Computed values

RPBE//rev-vdW-DF2 run on reaction of adsorbed cyclo[C(C)CHCHCHCH] with adsorbed O to adsorbed cyclo[C(C)CCHCHCH] and OH on Ir(211) (remark: not checked against measurements) finished: reaction energy with each species adsorbed separately = 0.25 eV
transition-state theory on HSE06-D3(BJ)//r2SCAN+rVV10 run on hydroxylated m-ZrO2(-111) slab carrying 4.5 bridging OH per nm², reaction O-H* + MoCl5 → O-MoCl4* + HCl at a full inhibitor layer of aniline (bound by aniline + OH* → C6H6N* + H2O; 2.3 per nm²), 1.33 nm² slab cell, gas phase at 10 Pa (remark: not checked against measurements; from a constrained structure, not a true saddle; the separated products may be too high; with estimated vibrations) finished: log₁₀ of the net reaction rate per surface site (s⁻¹) at 250 °C, side reactions ignored = 0.3, log₁₀ of the net reaction rate per surface site (s⁻¹) at 400 °C, side reactions ignored = 3.0, log₁₀ of the net reaction rate per surface site (s⁻¹) at 550 °C, side reactions ignored = 4.0